DFT (r2SCAN) predicts that an In atom (bonded to 6 O; 2.58 Å from the defect) at an O vacancy (charge +2; the missing O was bonded to 3 In and 1 Ga; nearest metals Ga at 1.8 Å, In at 2.1 Å, In at 2.1 Å, In at 2.6 Å and Ga at 3.8 Å) in amorphous indium gallium oxide with an atomic In:Ga ratio of 2:1 (remark: not checked against measurements; a learned potential made the glass; includes a lasting rearrangement of the glass; without the cell's charged background, about 0.2 eV higher per unit of positive charge; with the core hole its sign may differ) has an initial-state In 1s core-level binding energy shift relative to the In average in the defect-free film of -0.42 eV and an initial-state contribution to the In 1s binding energy shift, referenced to the same atom with no defect present of -0.34 eV.